Simulation summary

Q: What does PBE give for LiPt₂Sn (P6₃/mmc)?
A: The lattice constant a is 4.506 Å, the lattice constant c is 8.218 Å, the density is 11.85 g/cm³, the mean distance to the nearest neighbour is 2.706 Å and the shortest distance between two atoms is 2.692 Å.